Calculated properties

F-43m GaN(110) on Pnma CaTiO3(001) | r2SCAN+rVV10 | ideal work of separation: 1.69 J/m2 | minimum interfacial distance: 1.88 angstrom | interface dipole: 1.27 eV
hexagonal NiAs(10-11) on top of hexagonal Ti2AlC(0001) | r2SCAN+rVV10 | ideal work of separation: 4.48 J/m2 | minimum interfacial distance: 2.46 angstrom | contact potential difference: 0.23 eV
TiN(001) on CaCO3(10−14) (calcite structure) | r2SCAN+rVV10 (remark: this method failed its lab check) | ideal work of separation: 0.86 J/m2 | work of adhesion (capped at twice the metal surface energy): 0.86 J/m2 | contact angle: 121 °
P63/mmc Lu(0001) on P-6m2 InSe(0001) | r2SCAN+rVV10 (remark: this method failed a lab check: work of separation) | ideal work of separation: 2.19 J/m2